Computed values

We ran RPBE on interstitial N segregated to the (103)[010] STGB of C11b-structured MoSi2 (areal solute density 1/0.99 nm⁻²) (remark: not checked against measurements) and found that its segregation energy of the most favorable segregation site, with respect to an interstitial site in bulk MoSi2 (negative for binding) is -1.06 eV.